DFT results

compound, symmetry, method, remark, result
RuRh2, I4/mmm, MS0, -, D(E) averaged from about 0.2 eV below to about 0.2 eV above EF 0.892 states/eV per atom; mean magnitude of the group velocity on the Fermi surface 5.782 10⁵ m/s
EuC2, I4/mmm, PBEsol+U+SOC, doubtful: the result may owe much to the strain of another method's geometry, D(E) averaged from about 0.2 eV below to about 0.2 eV above EF 0.615 states/eV per atom; maximum site-projected spin moment 6.499 μB
SrZnAg, P-6m2, mBEEF, -, D(E) averaged from about 0.2 eV below to about 0.2 eV above EF 0.560 states/eV per atom; mean magnitude of the group velocity on the Fermi surface 6.542 10⁵ m/s
Hf2Nb2C3N, Pmmm, MS-PBEl, -, D(E) averaged from about 0.2 eV below to about 0.2 eV above EF 0.232 states/eV per atom